According to transition-state theory on optB88-vdW//r2SCAN+rVV10, tetrakis(dimethylamido)hafnium adsorbed on a full inhibitor layer of aniline (bound by aniline → C6H6N* + H*; 1.7 per nm²) on bare amorphous HfO2 (1.19 nm² cell, gas at 10 Pa) (remark: not checked against measurements; one patch of a glass that a learned potential made; with estimated vibrations) has a log10 of the equilibrium fractional coverage by the intact molecule, ignoring reactions (250 °C) of -2.1.
According to transition-state theory on r2SCAN+rVV10, tetrakis(tert-butoxo)hafnium adsorbed on (2×2)-O/Ru(0001) with 1/4 ML of O at hcp sites (10 Pa gas pressure, 1.76 nm² cell) (remark: not checked against measurements; includes a rearrangement of the surface) has a log10 of the equilibrium fractional coverage by the intact molecule, ignoring reactions (250 °C) of 0.0.
According to transition-state theory on optB88-vdW//r2SCAN+rVV10, (ethylcyclopentadienyl)(pyrrolyl)ruthenium adsorbed on a full inhibitor layer of acetic acid (bound by AcOH → C2H3O2* + ½ H2; 5.6 per nm²) on TiN (100), bare (10 Pa gas pressure, 1.78 nm² cell) (remark: not checked against measurements; its electronic state is in doubt; with estimated vibrations) has a log10 of the equilibrium fractional coverage by the intact molecule, ignoring reactions (250 °C) of -7.9.
According to transition-state theory on HSE06-D3(BJ)//r2SCAN+rVV10, tris(acetylacetonato)iridium adsorbed on amorphous Si3N4 with surface densities of 4.3 NH2 and 4.3 NH per nm² (10 Pa gas pressure, 2.33 nm² cell) (remark: not checked against measurements; one patch of a glass that a learned potential made; the slab has a lower form) has a log10 of the equilibrium fractional coverage by the intact molecule, ignoring reactions (250 °C) of -4.4.